We ran transition-state theory on RPBE//r²SCAN+rVV10 on the reaction Si-H* + SiH3(NMe2) → Si-SiH3* + HNMe2 (ligand exchange on a hydrogen-ended surface) on H-saturated Si(100)-2×1 (two H per dimer, one on each Si) (1.18 nm² supercell) (remark: not checked against measurements) and found that its log10 of the rate of crossing the barrier in s⁻¹ (from the gas at 1 Torr, per free site, 100 °C) is -17.3, its log10 of the rate of crossing the barrier in s⁻¹ (from the gas at 1 Torr, per free site, 200 °C) is -13.5, its log10 of the rate of crossing the barrier in s⁻¹ (from the gas at 1 Torr, per free site, 300 °C) is -11.0 and its log10 of the rate of crossing the barrier in s⁻¹ (from the gas at 1 Torr, per free site, 400 °C) is -9.3.
We ran transition-state theory on rev-vdW-DF2//r²SCAN+rVV10 on the reaction (O)2GaMe* + H2O → (O)2Ga(OH)* + CH4 (co-reactant's ligand exchange; following O-H* + GaMe3 → O-GaMe2* + CH4 and then O-H* + O-GaMe2* → (O)2GaMe* + CH4; the grafted Ga is bonded to two O of the surface) on OH-terminated amorphous SiO2 (4.1 OH nm⁻²) (1.45 nm² supercell) (remark: r2SCAN+rVV10 missed its lab check on barriers; one patch of a glass that a learned potential made) and found that its log10 of the rate of crossing the barrier in s⁻¹ (from the gas at 1 Torr, per free site, 200 °C) is -4.4, its log10 of the rate of crossing the barrier in s⁻¹ (from the gas at 1 Torr, per free site, 300 °C) is -3.2, its log10 of the rate of crossing the barrier in s⁻¹ (from the gas at 1 Torr, per free site, 400 °C) is -2.3, its log10 of the rate constant of crossing the barrier in s⁻¹ (from the adsorbed state, 100 °C) is -7.8, its log10 of the rate constant of crossing the barrier in s⁻¹ (from the adsorbed state, 200 °C) is -3.4 and its log10 of the rate constant of crossing the barrier in s⁻¹ (from the adsorbed state, 300 °C) is -0.5.
When the reaction Ge-H* + Si2Cl6 → Ge-Si(SiCl3)Cl2* + HCl (ligand exchange on a hydrogen-ended surface; SiCl3 = trichlorosilyl) on Ge(100)-(2×1), with one H on each dimer atom (1.28 nm² cell) is calculated with transition-state theory on rev-vdW-DF2//r²SCAN+rVV10 (remark: not checked against measurements), the log10 of the rate of crossing the barrier in s⁻¹ (from the gas at 1 Torr, per free site, 100 °C) is -13.8, the log10 of the rate of crossing the barrier in s⁻¹ (from the gas at 1 Torr, per free site, 200 °C) is -10.7, the log10 of the rate of crossing the barrier in s⁻¹ (from the gas at 1 Torr, per free site, 300 °C) is -8.6, the log10 of the rate of crossing the barrier in s⁻¹ (from the gas at 1 Torr, per free site, 400 °C) is -7.1, the log10 of the rate constant of crossing the barrier in s⁻¹ (from the adsorbed state, 100 °C) is -6.2 and the log10 of the rate constant of crossing the barrier in s⁻¹ (from the adsorbed state, 200 °C) is -2.0.
We ran transition-state theory on rev-vdW-DF2//r²SCAN+rVV10 on the reaction N-ZrCl2(NH2)* + NH3 → N-ZrCl(NH2)2* + HCl (co-reactant's ligand exchange; following N-H* + ZrCl4 → N-ZrCl3* + HCl and then N-ZrCl3* + NH3 → N-ZrCl2(NH2)* + HCl; the grafted Zr is bonded to one N and three NH2 of the surface) on β-Si3N4(0001) with 6.0 NH2 and 6.0 NH per nm² (1.50 nm² cell) (remark: r2SCAN+rVV10 missed its lab check on barriers; the products lie above the transition state) and found that its log10 of the rate of crossing the barrier in s⁻¹ (from the gas at 1 Torr, per free site, 100 °C) is -5.0, its log10 of the rate of crossing the barrier in s⁻¹ (from the gas at 1 Torr, per free site, 200 °C) is -3.6, its log10 of the rate of crossing the barrier in s⁻¹ (from the gas at 1 Torr, per free site, 300 °C) is -2.6, its log10 of the rate of crossing the barrier in s⁻¹ (from the gas at 1 Torr, per free site, 400 °C) is -2.0, its log10 of the rate constant of crossing the barrier in s⁻¹ (from the adsorbed state, 100 °C) is -1.1 and its log10 of the rate constant of crossing the barrier in s⁻¹ (from the adsorbed state, 200 °C) is 1.4.